Simulation summary

Compound	Space group	Functional	Result
La2TiIr4Ge3	P-4m2	r2SCAN meta-GGA	resistivity times mean free path along worst axis 58.1 ×10⁻¹⁶ Ω m²
monoclinic C3La2Mn2	C2/m	r2SCAN meta-GGA	resistivity times mean free path along worst axis 35.2 ×10⁻¹⁶ Ω m²
monoclinic Ag3Cl7Mn	Cm	r2SCAN+U+rVV10	resistivity times mean free path along worst axis 174 ×10⁻¹⁶ Ω m²; spin polarisation of current 93 %
LaScNi2Sn2	P-3m1	r2SCAN meta-GGA	resistivity times mean free path along worst axis 21.6 ×10⁻¹⁶ Ω m²
orthorhombic Al10Fe2Th	Cmcm	r2SCAN meta-GGA	resistivity times mean free path along worst axis 57.6 ×10⁻¹⁶ Ω m²
monoclinic BaBi2Sc	C2/m	r2SCAN+rVV10	resistivity times mean free path along worst axis 273 ×10⁻¹⁶ Ω m²
tetragonal Ag5Al2Mg	I4/mmm	r2SCAN meta-GGA	resistivity times mean free path along worst axis 11.7 ×10⁻¹⁶ Ω m²
BaPd3Al5	Cmcm	r2SCAN meta-GGA	resistivity times mean free path along worst axis 37.9 ×10⁻¹⁶ Ω m²